Formula; Symmetry; Case; Functional; Remark; Result; measured
Ta₃Bi₂S₆; P6₃/mcm, #193; Mo-on-Bi substitution, substitution level 1/8; r²SCAN; -; "lattice parameter a 5.740 angstrom; c-axis lattice parameter 17.25 angstrom; avg. dopant–NN distance (2 neighbors) 2.553 angstrom; relative change in volume per atom -1.317 %"; -
K2NaNbSe4; -; (100) film, about 12 Å thick (on the ordered crystal's own axes), with S for the outermost Se; DFT-LDA; -; EA 4.0 eV; -
Ta₄NbMo₃; Pmmm, #47; neutral interstitial He, 32-atom supercell, referenced to the pure elements; GGA-PBEsol; -; formation energy 3.7 eV; -
Sc4Pd2CuGa; R-3m; -; HISS; -; electronic DOS in a window of about ±0.4 eV centered on the Fermi energy 0.456 states/eV per atom; -
Mg₂CdS₂Se; Cmc2₁, #36; -; mTASK; -; "strong-absorption onset (α = 10 μm⁻¹) 5.191 eV; R(589 nm) 10.04 %; optical constant n at 589 nm 1.928; extinction coefficient k at 589 nm 0.000; optical constant n at 193 nm 2.129; extinction coefficient k at 193 nm 0.815"; -
AgZn5Ga4; R-3m; neutral N interstitial, 40-atom cell, from the pure elements; BEEF-vdW; doubtful: it includes the strain energy of another functional's geometry; formation energy 1.6 eV; -
Co₂GaGe₂; P-3m1, #164; neutral Ga self-interstitial, 30-atom supercell, referenced to the pure elements; GGA-PBEsol; -; formation energy 2.3 eV; -
Rb₂NbF₂Br₄; C2/m, #12; (110)-oriented surface, 11.9 Å thin film; r²SCAN; -; "mean nearest-neighbour distance 2.472 angstrom; film thickness measured between the outermost atomic centers 9.689 angstrom; shortest interatomic distance 1.919 angstrom"; -
Na3CoO2; P42/mnm; (100) surface, 9.3 Å film; GGA-PBEsol; -; largest on-site spin moment 1.627 μ_B; -
Sc5Co2Te; Fmmm; Bi substituting for Sc (4-fold site), 1 in 20; r2SCAN+SOC; -; electronic DOS in a window of about ±0.4 eV centered on the Fermi energy 0.900 states/eV per atom; -
Hf4NiSi; I422; Mn substituting for Ni, 1 in 4; r2SCAN+rVV10; -; energy of substitution 1.1 eV; -
Mg₇In; Fm-3m, #225; -; HSE; doubtful; electronic DOS in a window of about ±0.4 eV centered on the Fermi energy 0.360 states/eV per atom; -
TaWReS₆; -; As-on-S substitution (next to 1 Re and 2 W) in a sheet, substitution level 1/30; r2SCAN+rVV10; -; energy of substitution 2.1 eV; -
Cr₂GaC MAX phase; P6₃/mmc, #194; Na-on-Cr substitution, substitution level 1/16; r²SCAN; doubtful; "lattice parameter a 2.921 angstrom; c-axis lattice parameter 12.69 angstrom; avg. dopant–NN distance (3 neighbors) 2.271 angstrom; relative change in volume per atom 7.689 %"; -
CeY₃Rh₄P₄; C2, #5; -; PET-OMat-S (machine-learned potential); -; "v_t (polycrystal) 2.264 km/s; Θ_D (elastic) 286.0 K"; -
Ba4PtO6; R-3c; neutral Ba interstitial, 44-atom cell, from the pure elements; DFT-LDA; doubtful: it includes the strain energy of another functional's geometry; formation energy 2.2 eV; -
GeSe; P3m1, #156; -; r2SCAN+rVV10; -; calculated E_gap 0.2 eV; GeSe (orthorhombic, Pnma): band gap 1.16 eV
Cu₂SiSe₃; Cc, #9; -; GGA-PBEsol; -; volume 20 A^3/atom; -
V₂WMoS₈; P-6m2, #187; neutral W self-interstitial, 36-atom supercell, referenced to the pure elements; r2SCAN+D3(BJ); -; formation energy 1.4 eV; -
AgAlSiTeSe₃; P1, #1; -; r²SCAN; -; volume 26 A^3/atom; -
ZrNi₅As; P4/mmm, #123; neutral Ni antisite on the Zr site, supercell of 28 atoms; HSE12; -; "electronic DOS in a window of about ±0.4 eV centered on the Fermi energy 0.239 states/eV per atom; spin polarization P close to the Fermi level 15.83 %; total spin moment m_s of the cell 3.73 μ_B; largest on-site spin moment 1.533 μ_B"; -
Pb7SSe5Te; Cm; -; r²SCAN; -; "lattice parameter a 7.593 angstrom; length of lattice vector b 4.384 angstrom; c-axis lattice parameter 25.17 angstrom"; -
In₇P₅As₂; I-4m2, #119; -; HSE; -; "calculated largest spacing between adjacent energy levels near the Fermi level 1.048 eV; calculated HOMO-LUMO gap 1.048 eV"; -
Au3AgSn2; Cmcm; -; vdW-DF3-opt2; doubtful: it includes the strain energy of another functional's geometry; enthalpy of formation -0.1 eV/atom; -
Rb₂LiCrI₆; -; (10-10) surface slab, ≈14-Å-thick layer with the outermost I substituted by Cl, indices in the ordered crystal's lattice basis; GGA-PBEsol; -; "mean nearest-neighbour distance 2.797 angstrom; out-of-plane distance between the outermost atoms 10.35 angstrom; separation between a replacement atom and the closest atom in the rest of the thin film 2.328 angstrom"; -
Y2PtIn; P4/mmm; (110) surface, 7.5 Å film; HSE; doubtful; electronic DOS in a window of about ±0.2 eV centered on the Fermi energy 0.789 states/eV per atom; -
ordered NbW₀.₂Mo₀.₈; P4/mmm, #123; -; r2SCAN+SOC; -; volume 17 A^3/atom; -
Sc₂Cu₃AgAl₆; P-6m2, #187; -; r²SCAN; -; "mass per unit volume 4.713 g/cm^3; mean nearest-neighbour distance 2.587 angstrom; lattice parameter a 5.244 angstrom; c-axis lattice parameter 8.143 angstrom; average nearest-neighbor distance around Cu (CN = 6) 2.516 angstrom; average nearest-neighbor distance around Ag (CN = 6) 2.600 angstrom"; -
IrAl₃; P6₃/mmc, #194; Co-on-Al substitution (11-fold site), dopant: Co, 1.85%; r2SCAN-L; -; electronic DOS in a window of about ±0.4 eV centered on the Fermi energy 0.158 states/eV per atom; -
AgNCO; P2₁/m, #11; Ta-on-Ag substitution, substitution level 1/8; r2SCAN+D3(BJ); -; energy of substitution 2.5 eV; -
In2AlPAs2; Pm; -; r²SCAN; -; enthalpy of formation -0.4 eV/atom; -
ZnSi₃O₇; Cc, #9; B-on-Si substitution (site 2 of 3), substitution level 1/12; r2SCAN+D3(BJ); -; "total spin moment m_s of the cell 1 μ_B; largest on-site spin moment 0.125 μ_B"; -